Computed values

r²SCAN run on Au₃RuSc₄ in P4/mmm, No. 123 finished: unscreened free-carrier plasma energy ħω_p = 4.92 eV, smallest eigenvalue of the unscreened plasma frequency tensor = 4.43 eV, lowest-energy plasmon = 12.38 eV, plasmonic figure of merit −ε′/ε″ at 633 nm = 0.08, solar absorptance of an opaque sample = 42 %, T_lum (film thickness 10 nm) = 41 %
r²SCAN run on AuCa in Cmcm, No. 63 finished: unscreened free-carrier plasma energy ħω_p = 4.87 eV, smallest eigenvalue of the unscreened plasma frequency tensor = 4.07 eV, lowest-energy plasmon = 8.13 eV, plasmonic figure of merit −ε′/ε″ at 633 nm = 0.86, solar absorptance of an opaque sample = 39 %, T_lum (film thickness 10 nm) = 52 %
r²SCAN run on AlCaGa₂Pd in Imm2, No. 44 finished: unscreened free-carrier plasma energy ħω_p = 6.05 eV, smallest eigenvalue of the unscreened plasma frequency tensor = 5.85 eV, lowest-energy plasmon = 13.39 eV, plasmonic figure of merit −ε′/ε″ at 633 nm = 0.49, solar absorptance of an opaque sample = 35 %, T_lum (film thickness 10 nm) = 27 %
r²SCAN run on SrCaLa2Co in P4/mmm finished: unscreened free-carrier plasma energy ħω_p = 2.76 eV, lowest-energy plasmon = 9.74 eV, plasmonic figure of merit −ε′/ε″ at 633 nm = 0.24, solar absorptance of an opaque sample = 41 %, T_lum (film thickness 10 nm) = 30 %, width of the hyperbolic region = 0.00 eV
r2SCAN+rVV10 run on ZrBi in P4/nmm finished: unscreened free-carrier plasma energy ħω_p = 4.48 eV, smallest eigenvalue of the unscreened plasma frequency tensor = 2.54 eV, lowest-energy plasmon = 16.49 eV, solar absorptance of an opaque sample = 47 %, T_lum (film thickness 10 nm) = 20 %, width of the hyperbolic region = 0.06 eV
r²SCAN run on La2Rh4InSn3 in P-4m2 finished: unscreened free-carrier plasma energy ħω_p = 3.75 eV, smallest eigenvalue of the unscreened plasma frequency tensor = 2.54 eV, lowest-energy plasmon = 12.81 eV, solar absorptance of an opaque sample = 43 %, T_lum (film thickness 10 nm) = 30 %, width of the hyperbolic region = 0.00 eV
r²SCAN run on NbPV in Pnma, No. 62 finished: unscreened free-carrier plasma energy ħω_p = 4.16 eV, smallest eigenvalue of the unscreened plasma frequency tensor = 3.87 eV, lowest-energy plasmon = 22.11 eV, plasmonic figure of merit −ε′/ε″ at 633 nm = 0.06, solar absorptance of an opaque sample = 39 %, T_lum (film thickness 10 nm) = 20 %
r²SCAN run on C₂GaSV₄ in P6̄m2, No. 187 finished: unscreened free-carrier plasma energy ħω_p = 3.74 eV, smallest eigenvalue of the unscreened plasma frequency tensor = 1.78 eV, lowest-energy plasmon = 22.19 eV, solar absorptance of an opaque sample = 43 %, T_lum (film thickness 10 nm) = 23 %, width of the hyperbolic region = 0.05 eV
r²SCAN run on PtRhZn₆ in Fmmm, No. 69 finished: unscreened free-carrier plasma energy ħω_p = 6.49 eV, smallest eigenvalue of the unscreened plasma frequency tensor = 5.64 eV, lowest-energy plasmon = 14.12 eV, plasmonic figure of merit −ε′/ε″ at 633 nm = 0.88, solar absorptance of an opaque sample = 29 %, T_lum (film thickness 10 nm) = 30 %
r²SCAN run on Au₅Mg₂Rh in Pbam, No. 55 finished: unscreened free-carrier plasma energy ħω_p = 4.09 eV, smallest eigenvalue of the unscreened plasma frequency tensor = 3.77 eV, plasmonic figure of merit −ε′/ε″ at 633 nm = 0.34, solar absorptance of an opaque sample = 34 %, T_lum (film thickness 10 nm) = 22 %, width of the hyperbolic region = 0.00 eV
r²SCAN run on Sr2Zn15In2 in R-3m finished: unscreened free-carrier plasma energy ħω_p = 4.26 eV, smallest eigenvalue of the unscreened plasma frequency tensor = 4.19 eV, lowest-energy plasmon = 11.66 eV, plasmonic figure of merit −ε′/ε″ at 633 nm = 0.48, solar absorptance of an opaque sample = 27 %, T_lum (film thickness 10 nm) = 11 %
r²SCAN run on B₂TaW in Pmc2₁, No. 26 finished: unscreened free-carrier plasma energy ħω_p = 5.79 eV, smallest eigenvalue of the unscreened plasma frequency tensor = 5.42 eV, plasmonic figure of merit −ε′/ε″ at 633 nm = 0.20, solar absorptance of an opaque sample = 37 %, T_lum (film thickness 10 nm) = 28 %, width of the hyperbolic region = 0.00 eV
r²SCAN run on FeNi₂ in I4₁/amd, No. 141 finished: unscreened free-carrier plasma energy ħω_p = 6.32 eV, smallest eigenvalue of the unscreened plasma frequency tensor = 6.22 eV, lowest-energy plasmon = 12.11 eV, plasmonic figure of merit −ε′/ε″ at 633 nm = 0.20, solar absorptance of an opaque sample = 33 %, T_lum (film thickness 10 nm) = 15 %
r²SCAN run on GeHf₂Rh in P2₁/m, No. 11 finished: unscreened free-carrier plasma energy ħω_p = 3.73 eV, smallest eigenvalue of the unscreened plasma frequency tensor = 3.27 eV, lowest-energy plasmon = 17.57 eV, solar absorptance of an opaque sample = 45 %, T_lum (film thickness 10 nm) = 27 %, width of the hyperbolic region = 0.00 eV
r²SCAN run on Y5Rh4Ir in P4/mmm finished: unscreened free-carrier plasma energy ħω_p = 3.95 eV, smallest eigenvalue of the unscreened plasma frequency tensor = 3.74 eV, lowest-energy plasmon = 10.62 eV, plasmonic figure of merit −ε′/ε″ at 633 nm = 0.64, solar absorptance of an opaque sample = 39 %, T_lum (film thickness 10 nm) = 47 %
r2SCAN+rVV10 run on AuBa₂CuP₂ in P6̄m2, No. 187 finished: unscreened free-carrier plasma energy ħω_p = 1.71 eV, smallest eigenvalue of the unscreened plasma frequency tensor = 0.97 eV, lowest-energy plasmon = 11.85 eV, solar absorptance of an opaque sample = 64 %, T_lum (film thickness 10 nm) = 32 %, width of the hyperbolic region = 0.00 eV
r²SCAN run on As₅Y₄Zr in I4/m, No. 87 finished: unscreened free-carrier plasma energy ħω_p = 3.31 eV, smallest eigenvalue of the unscreened plasma frequency tensor = 3.25 eV, lowest-energy plasmon = 16.74 eV, solar absorptance of an opaque sample = 62 %, T_lum (film thickness 10 nm) = 36 %, width of the hyperbolic region = 0.00 eV
r²SCAN run on AgMnSe2 in P-3m1 finished: unscreened free-carrier plasma energy ħω_p = 2.86 eV, smallest eigenvalue of the unscreened plasma frequency tensor = 2.48 eV, lowest-energy plasmon = 17.25 eV, solar absorptance of an opaque sample = 58 %, T_lum (film thickness 10 nm) = 60 %, width of the hyperbolic region = 0.00 eV
r²SCAN run on AgCu₂Sr in R3m, No. 160 finished: unscreened free-carrier plasma energy ħω_p = 5.19 eV, smallest eigenvalue of the unscreened plasma frequency tensor = 2.91 eV, lowest-energy plasmon = 7.34 eV, plasmonic figure of merit −ε′/ε″ at 633 nm = 1.4, solar absorptance of an opaque sample = 31 %, T_lum (film thickness 10 nm) = 51 %
r²SCAN run on CrHfV in Imma, No. 74 finished: unscreened free-carrier plasma energy ħω_p = 3.07 eV, lowest-energy plasmon = 9.07 eV, plasmonic figure of merit −ε′/ε″ at 633 nm = 0.22, solar absorptance of an opaque sample = 39 %, T_lum (film thickness 10 nm) = 17 %, average interband contribution to Im(ε) in the 800–2500 nm range = 40
r²SCAN run on Ca₄Ga₂Zn in R3̄m, No. 166 finished: unscreened free-carrier plasma energy ħω_p = 2.62 eV, smallest eigenvalue of the unscreened plasma frequency tensor = 2.53 eV, lowest-energy plasmon = 10.93 eV, plasmonic figure of merit −ε′/ε″ at 633 nm = 0.17, solar absorptance of an opaque sample = 43 %, T_lum (film thickness 10 nm) = 34 %
r²SCAN run on RhIrPt2 in P4mm finished: unscreened free-carrier plasma energy ħω_p = 7.28 eV, smallest eigenvalue of the unscreened plasma frequency tensor = 6.42 eV, plasmonic figure of merit −ε′/ε″ at 633 nm = 0.98, solar absorptance of an opaque sample = 18 %, T_lum (film thickness 10 nm) = 12 %, width of the hyperbolic region = 0.00 eV
r2SCAN+rVV10 run on AsSeSn₄Te₂ in P2/m, No. 10 finished: unscreened free-carrier plasma energy ħω_p = 4.12 eV, smallest eigenvalue of the unscreened plasma frequency tensor = 3.91 eV, lowest-energy plasmon = 15.30 eV, plasmonic figure of merit −ε′/ε″ at 633 nm = 0.36, solar absorptance of an opaque sample = 33 %, T_lum (film thickness 10 nm) = 11 %
r²SCAN run on La2Cu2Zn15 in R-3m finished: unscreened free-carrier plasma energy ħω_p = 3.69 eV, smallest eigenvalue of the unscreened plasma frequency tensor = 3.55 eV, lowest-energy plasmon = 12.47 eV, plasmonic figure of merit −ε′/ε″ at 633 nm = 0.22, solar absorptance of an opaque sample = 33 %, T_lum (film thickness 10 nm) = 16 %